HSE06 hybrid DFT gives C5H11N (P2_1/c, No. 14) a calculated band-gap energy of 5.72 eV.

r2SCAN meta-GGA predicts that HfRhPdAl (F-43m, No. 216) has a calculated band-gap energy of 0.00 eV.